DFT results

Within DFT-HSE06, CuMnO2 [C2/m] (remark: in its own antiferromagnetic order) is found to have a total magnetic moment per atom of 0.0 μB/atom.